r2SCAN+D4, for its lowest face run on Y3N2 (space group R-3m, #166) finished: surface energy = 1.12 J/m², work function = 3.54 eV
r2SCAN+rVV10, for its lowest face run on BaMg2Ge2 (space group I4/mmm, #139) finished: surface energy = 0.72 J/m², work function = 3.38 eV
r2SCAN, for its lowest face run on FeCuAl (space group P4/nmm, #129) finished: surface energy = 1.68 J/m², work function = 4.78 eV
r2SCAN, for its lowest face run on Hf2AlN MAX phase finished: surface energy = 1.74 J/m², work function = 3.75 eV
r2SCAN, for its lowest face run on Mg6Ir (space group Cmcm, #63) finished: surface energy = 0.85 J/m², work function = 3.40 eV
r2SCAN, for its lowest face run on LiNi4O5 (space group I4/m, #87) finished: surface energy = 1.04 J/m², work function = 4.59 eV
r2SCAN+rVV10, for its lowest face run on La2FeC (space group Immm) finished: surface energy = 0.52 J/m², work function = 2.98 eV
r2SCAN+rVV10, for its lowest face run on ordered Ta0.5Nb0.5Te2 (space group P1, #1) finished: surface energy = 0.23 J/m², work function = 4.98 eV
r2SCAN+D4, for its lowest face run on Sb4Te3 (space group R-3m, #166) finished: surface energy = 0.17 J/m²
r2SCAN, for its lowest face run on La3Si2 (space group P4/mbm) finished: surface energy = 0.89 J/m², work function = 2.63 eV
r2SCAN, for its lowest face run on Sc3VO6 (space group Ia-3, #206) finished: surface energy = 1.12 J/m², ionisation energy of the face = 3.98 eV